Calculated properties

Formula; Case; Method; Result
gaseous Ru(C8H10O)(acac)2 (C8H10O has SMILES C1=CC2CC=CC(C1)O2); from the crystal with space group P-1, 2 formula units per primitive cell; rev-vdW-DF2; "electric dipole moment 3.50 D; mean Ru-O bond length 2.075 Å; mean Ru-C bond length 2.190 Å"
gaseous Rh(SiH3)(PF3)2; -; ωB97X-D3(BJ); electric dipole moment 1.76 D
an isolated pair of neutral Nb and Ba atoms; lowest electronic state found, positive if the Ba end is positive; scalar-relativistic r2SCAN; "dipole moment at R = 0.35 Å -0.35 D; dipole moment at R = 0.4 Å -4.49 D; dipole moment at R = 0.45 Å -3.81 D; dipole moment at R = 0.5 Å -2.69 D; dipole moment at R = 0.6 Å -1.11 D; dipole moment at R = 0.7 Å -1.57 D"
an isolated pair of neutral K and Rb atoms; lowest electronic state found, positive if the Rb end is positive; scalar-relativistic r2SCAN; "dipole moment at R = 3.25 Å 0.63 D; dipole moment at R = 3.5 Å 0.65 D"
gaseous NiCl2(tmeda); tmeda: tetramethylethylenediamine; PBE0-D3(BJ); "molecular dipole moment 7.78 D; energy of the highest occupied molecular orbital -6.90 eV; computed E_gap (HOMO-LUMO) 5.13 eV; zero-point vibrational energy 604.5 kJ/mol; standard-state entropy at 298 K 502 J/(mol K); harmonic IR peak position of the most intense band 3021 1/cm"
gaseous MoO(SiH2ClO)ClF2; -; ωB97X-D3(BJ); electric dipole moment 3.17 D
gaseous HfCpMe3; name: (cyclopentadienyl)trimethylhafnium; ωB97M-V without VV10//ωB97X-D3(BJ); electric dipole moment 1.61 D
gaseous Al(OSiH2OSiH2OSiH2CH3)(CH3)2; -; ωB97X-D3(BJ); electric dipole moment 3.79 D
isolated neutral Ba–Bi atom pair; lowest electronic state found, positive if the Bi end is positive; scalar-relativistic r2SCAN; "dipole moment at R = 0.4 Å 0.81 D; dipole moment at R = 0.45 Å 1.43 D; dipole moment at R = 0.5 Å 0.53 D; dipole moment at R = 0.6 Å -0.26 D; dipole moment at R = 0.7 Å 0.53 D; dipole moment at R = 0.8 Å 0.63 D"
gaseous Al(NHSiH2NHSiH2OCH(CH3)2)(CH3)2; -; ωB97X-D3(BJ); electric dipole moment 3.86 D
gaseous AlOF2; name: difluorooxoaluminium; ωB97M-V without VV10//ωB97X-D3(BJ); electric dipole moment 0.17 D
gaseous RhF(OH); name: fluoro(hydroxo)rhodium; ωB97M-V without VV10//ωB97X-D3(BJ); electric dipole moment 2.34 D